Relaxed structures from a DFT study of Pt on Si's site next to interstitial Li in Si (Fd-3m)

They can include metastable forms, forms that only their symmetry keeps from distorting, and reference structures, such as a clean host or a free molecule. Many lattices were held, and may come from another functional. Learned potentials proposed many of the starting structures, and made any amorphous part.

A supercell with the defect (1 Li, 1 Pt and 215 Si atoms, charge +1), relaxed in r2SCAN:
217
Lattice="16.3327 0 0 0 0 16.3327 0 -16.3327 0" pbc="T T T"
Si 6.086 -10.19 0.641
Si 3.424 -7.521 0.642
Si 0.662 -15.676 0.699
Si 6.127 -15.661 0.674
Si 11.558 -15.657 0.685
Si 8.84 -12.925 0.675
Si 14.269 -12.948 0.698
Si 0.614 -10.175 0.746
Si 11.562 -10.21 0.681
Si 8.839 -7.489 0.672
Si 14.284 -7.484 0.672
Si 0.686 -4.771 0.675
Si 6.124 -4.769 0.673
Si 11.566 -4.768 0.678
Si 14.286 -2.054 0.685
Si 3.401 -2.048 0.682
Si 8.845 -2.045 0.678
Si 3.434 -13.008 0.755
Si 10.198 -14.291 2.042
Si 7.462 -11.569 2.017
Si 12.916 -11.572 2.047
Si 4.764 -8.848 2.045
Si 10.201 -8.846 2.036
Si 2.043 -6.147 2.017
Si 7.485 -6.126 2.035
Si 12.926 -6.123 2.041
Si 4.766 -3.408 2.037
Si 10.208 -3.404 2.038
Si 15.652 -3.414 2.042
Si 2.039 -0.696 2.048
Si 7.489 -0.685 2.042
Si 12.925 -0.686 2.043
Si 4.794 -14.35 2.1
Si 15.642 -14.302 2.052
Si 2.027 -11.584 2.08
Si 15.6 -8.818 2.094
Si 3.388 -15.677 3.427
Si 8.842 -15.653 3.404
Si 14.282 -15.662 3.412
Si 0.663 -12.948 3.424
Si 6.127 -12.923 3.41
Si 11.558 -12.934 3.408
Si 3.404 -10.207 3.408
Si 8.831 -10.204 3.389
Si 14.27 -10.222 3.424
Si 0.689 -7.484 3.409
Si 6.128 -7.483 3.402
Si 11.567 -7.489 3.399
Si 3.407 -4.779 3.389
Si 8.847 -4.764 3.397
Si 14.29 -4.769 3.403
Si 0.676 -2.054 3.408
Si 6.122 -2.043 3.401
Si 11.566 -2.045 3.403
Si 2.039 -14.297 4.778
Si 7.488 -14.29 4.769
Si 12.925 -14.292 4.769
Si 4.761 -11.569 4.771
Si 10.197 -11.569 4.76
Si 15.646 -11.572 4.778
Si 2.042 -8.85 4.771
Si 7.485 -8.845 4.762
Si 12.924 -8.845 4.77
Si 4.765 -6.126 4.762
Si 10.211 -6.123 4.757
Si 15.653 -6.124 4.768
Si 2.042 -3.414 4.76
Si 7.489 -3.401 4.757
Si 12.931 -3.404 4.763
Si 4.766 -0.688 4.772
Si 10.207 -0.68 4.763
Si 15.651 -0.686 4.769
Si 0.676 -15.657 6.135
Si 11.565 -15.653 6.128
Si 6.121 -15.648 6.128
Si 3.401 -12.93 6.131
Si 8.843 -12.926 6.129
Si 14.286 -12.934 6.136
Si 0.68 -10.21 6.131
Si 6.125 -10.205 6.126
Si 11.57 -10.206 6.124
Si 3.405 -7.486 6.126
Si 8.853 -7.483 6.117
Si 14.295 -7.489 6.127
Si 0.684 -4.768 6.128
Si 6.128 -4.759 6.117
Si 11.571 -4.764 6.123
Si 3.404 -2.041 6.124
Si 8.847 -2.04 6.123
Si 14.291 -2.045 6.128
Si 4.765 -14.284 7.493
Si 10.207 -14.287 7.486
Si 15.651 -14.291 7.496
Si 2.046 -11.564 7.491
Si 7.486 -11.563 7.49
Si 12.934 -11.569 7.496
Si 4.769 -8.841 7.487
Si 10.219 -8.842 7.474
Si 15.658 -8.846 7.493
Si 2.048 -6.125 7.489
Si 7.494 -6.117 7.473
Si 12.937 -6.123 7.483
Si 4.769 -3.39 7.473
Si 10.212 -3.399 7.482
Si 15.656 -3.404 7.486
Si 2.042 -0.676 7.495
Si 7.488 -0.674 7.483
Si 12.93 -0.68 7.486
Si 8.846 -15.646 8.847
Si 11.564 -12.927 8.85
Si 3.407 -10.203 8.849
Si 8.865 -10.2 8.829
Si 6.137 -7.473 8.834
Si 11.576 -7.483 8.841
Si 8.852 -4.759 8.842
Si 14.297 -4.765 8.847
Si 3.409 -4.742 8.825
Si 0.683 -2.045 8.849
Si 6.128 -2.034 8.84
Si 11.57 -2.04 8.847
Si 14.29 -15.653 8.851
Si 3.407 -15.639 8.862
Si 0.686 -12.925 8.854
Si 6.122 -12.92 8.856
Si 14.305 -10.204 8.862
Si 0.69 -7.489 8.855
Si 2.04 -14.269 10.23
Si 7.484 -14.284 10.21
Si 12.925 -14.29 10.205
Si 10.204 -11.563 10.207
Si 15.676 -11.569 10.231
Si 4.773 -11.542 10.221
Si 2.068 -8.836 10.22
Si 7.519 -8.83 10.175
Si 12.932 -8.845 10.208
Si 4.781 -6.085 10.169
Si 10.221 -6.117 10.2
Si 15.659 -6.126 10.209
Si 2.047 -3.405 10.206
Si 7.494 -3.389 10.199
Si 12.936 -3.401 10.205
Si 4.765 -0.679 10.208
Si 10.21 -0.674 10.205
Si 15.652 -0.686 10.205
Si 6.16 -10.165 11.534
Si 3.443 -7.439 11.525
Si 0.686 -15.661 11.566
Si 6.128 -15.654 11.565
Si 11.566 -15.649 11.572
Si 3.421 -12.897 11.605
Si 8.839 -12.921 11.572
Si 14.283 -12.924 11.567
Si 0.719 -10.191 11.608
Si 11.567 -10.205 11.568
Si 8.86 -7.473 11.557
Si 14.291 -7.483 11.566
Si 0.688 -4.769 11.57
Si 11.577 -4.759 11.566
Si 6.137 -4.749 11.556
Si 3.405 -2.043 11.568
Si 8.853 -2.034 11.566
Si 14.293 -2.044 11.571
Si 15.592 -14.352 12.9
Si 4.764 -14.299 12.93
Si 10.201 -14.285 12.929
Si 12.923 -11.569 12.932
Si 7.474 -11.542 12.92
Si 4.831 -8.762 12.868
Si 10.207 -8.841 12.924
Si 15.648 -8.848 12.93
Si 2.067 -6.131 12.918
Si 7.526 -6.084 12.913
Si 12.932 -6.126 12.928
Si 4.77 -3.402 12.924
Si 10.221 -3.39 12.924
Si 15.657 -3.408 12.928
Si 2.041 -0.689 12.932
Si 7.486 -0.679 12.928
Si 12.921 -0.689 12.927
Si 2.034 -11.583 13.024
Pt 3.48 -10.142 14.209
Si 3.403 -15.66 14.29
Si 14.265 -15.678 14.306
Si 8.832 -15.639 14.287
Si 0.603 -13.011 14.26
Si 6.089 -12.897 14.271
Si 11.562 -12.931 14.293
Si 8.845 -10.203 14.286
Si 14.285 -10.207 14.29
Si 0.718 -7.52 14.269
Si 11.568 -7.486 14.288
Si 6.172 -7.436 14.252
Si 3.408 -4.763 14.286
Si 14.304 -4.779 14.286
Si 8.869 -4.741 14.285
Si 0.679 -2.048 14.293
Si 6.126 -2.043 14.288
Si 11.57 -2.041 14.29
Si 10.202 -11.565 15.648
Si 2.048 -8.933 15.644
Si 7.475 -8.836 15.626
Si 4.776 -6.131 15.627
Si 10.205 -6.124 15.646
Si 2.046 -3.407 15.648
Si 7.488 -3.405 15.646
Si 2.025 -14.335 15.668
Si 7.464 -14.269 15.653
Si 12.915 -14.297 15.655
Li 2.007 -11.61 15.685
Si 4.671 -11.579 15.654
Si 15.612 -11.585 15.666
Si 12.923 -8.85 15.652
Si 15.676 -6.147 15.651
Si 12.934 -3.413 15.652
Si 4.762 -0.688 15.652
Si 10.198 -0.676 15.652
Si 15.645 -0.696 15.655
